{"formula": "fluorinated m-ZrO2(-111), F areal density 18.0 × 10¹⁴ cm⁻²", "case": "reaction Zr* + 4 F* + 3 Si(CH3)3(OCH3)(g) → Zr vacancy + ZrF(OCH3)3(g) + 3 SiF(CH3)3(g) at a top Zr atom (originally bonded to 6 F; already out on the surface, 6.4 Å from its lattice site), 1.33 nm² supercell with the surface rebuilt", "xc": "ωB97M-V//r2SCAN+rVV10", "remark": "r2SCAN+rVV10 missed its lab check on which materials etch; the surface has many rebuilt forms, and lower ones may exist; the surface is metastable, as it has a lower form", "overall reaction energy per atom removed [eV]": 2.27}